Ag2 Mn1 Se4 Sn1 [I-42m]
functional: PBEsol
electronic DOS in a window of about ±0.2 eV centered on the Fermi energy: 0.176 states/eV per atom
electron spin polarization in an energy window around EF: 26.98 %
maximum local spin moment: 4.077 μ_B

CdHgSe2 [Cm], +1.5% biaxial strain in the (001) plane
functional: N12
atomic volume: 29.4 Å^3/atom

Ba1 Mg3 S4 [P6_3/mmc]
functional: BEEF-vdW
hole effective mass mh* harmonically averaged over directions: 0.502 mₑ

InGaZnO4 [R3m]
functional: r2SCAN+D4
atomic volume: 11.6 Å^3/atom

ordered Mg0.5Zn0.5Te [P3m1]
functional: optPBE-vdW
atomic volume: 32.3 Å^3/atom

As2 Br1 I1 Sr4 [R-3m]
functional: HISS
me*: 0.41 mₑ

Fr3CsPt2H4 [Amm2], +3% biaxial strain in the (100) plane, other dimensions held
functional: HSE06
remark: without LO-TO splitting
highest Γ-point phonon frequency: 1928 cm-1

Cd4HgTe5 [R3m]
functional: r2SCAN+D3(BJ)
me*: 0.06 mₑ

Ti4InN2S [P-6m2]
functional: SevenNet-l3i5 (machine-learned potential)
modulus of rigidity (Hill average): 71.94 GPa
polycrystalline Young's modulus (Hill): 188.7 GPa
c11: 278.1 GPa
c12: 114.5 GPa
c13: 113.3 GPa
c33: 264.6 GPa

Hg7 S2 Se3 Te2 [R3m]
functional: PET-MAD-S 1.6+D3(BJ) (machine-learned potential)
remark: without LO-TO splitting
highest Γ-point phonon frequency: 258 cm-1

CSi3 [P-6m2]
functional: LDA
electronic DOS in a window of about ±0.2 eV centered on the Fermi energy: 0.183 states/eV per atom

Be1 S4 Zn3 [R3m], +2.4% uniaxial strain along [1-100], other dimensions held
functional: r2SCAN
static εr: 8.7